{"compound": "ordered Cd0.5Zn0.5Te", "space_group": "No. 156", "system": "+1.6% uniaxial strain along [1-100], other dimensions held", "method": "GGA-PBEsol", "electron effective mass [electron masses]": 0.07}
{"compound": "ordered Mg0.5Zn0.5Sc2O4", "space_group": "No. 216", "system": "+2.4% uniaxial strain along [001], other dimensions held", "method": "GGA-PBEsol", "electron effective mass [electron masses]": 0.53}
{"compound": "Au8 O3 S1", "space_group": "No. 111", "method": "PW91", "electron effective mass [electron masses]": 0.62}
{"compound": "MgCr2O4", "space_group": "Cmc21", "system": "-0.5% uniaxial strain along [001]", "method": "GGA-PBE", "electron effective mass [electron masses]": 2.02}